crystal, method, closest Ir–O contact distance [Å], closest Zn–O contact distance [Å], closest Ba–O contact distance [Å]
6H-perovskite Ba3ZnIr2O9, r²SCAN, 1.94, 2.10, 2.87